r²SCAN run on CdAg3 [P63/mmc], +1.5% biaxial strain in the (0001) plane, other dimensions held finished: average DOS within approximately ±0.2 eV of the Fermi level = 0.254 states/eV per atom, ΔE vs. the undeformed cell = 4.460 meV atom⁻¹, mean in-plane stress σ_∥ (positive = tensile) = 2.786 GPa
r²SCAN run on Co2 Fe1 Rh1 [Pnma, orthorhombic] finished: average DOS within approximately ±0.4 eV of the Fermi level = 0.898 states/eV per atom, spin polarization near the Fermi level = -68.10 %, maximum local spin moment = 3.112 μ_B
PET-OMAD-S (machine-learned potential) run on Ag2HgSnSSe3 [Cm] finished: formation enthalpy = -0.2 eV atom⁻¹
TM run on S1 Se5 Ti2 V1 [P3m1, trigonal], at the lattice parameters of Hf2VSSe5 finished: magnetic moment = 0.1 μB per atom
MACE-MPA-0 (machine-learned potential) run on ordered Al2Te1.5S1.5 [Cm, monoclinic] finished: formation enthalpy = -0.8 eV atom⁻¹
GLLB-SC run on ordered GeSe0.5Te0.5 [Pmn21, orthorhombic], biaxially strained by +1.2% in the (010) plane finished: electron effective mass m* = 0.33 m_0
TASK run on B1 cadmium monosulfide, under 5 GPa pressure finished: calculated lowest direct bandgap = 3.749 eV [observed: CdS (wurtzite, P63mc) at ambient pressure: band gap = 2.42 eV (at Γ)]
SevenNet-0 (machine-learned potential) run on Cu4 Mn5 Ni1 [P3m1, trigonal] (remark: not the ground state; without LO-TO splitting) finished: highest Γ-point phonon frequency = 294 cm⁻¹
PBEsol run on Bi1 Cs1 S1 Se1 [R3m, rhombohedral], biaxially strained by -0.8% in the (0001) plane (remark: doubtful) finished: hole eff. mass (directional harmonic avg.) = 0.626 m_0
PET-MAD-S 1.6 (machine-learned potential) run on Au8In3Sn [R3m] finished: atomic volume = 21 Å3/atom
r²SCAN run on Pd5 Pt2 [C2/m, monoclinic] finished: atomic volume = 15 Å3/atom
r²SCAN run on Pb4 Se5 Sn1 [R-3m, rhombohedral] finished: calculated lowest direct bandgap = 0.423 eV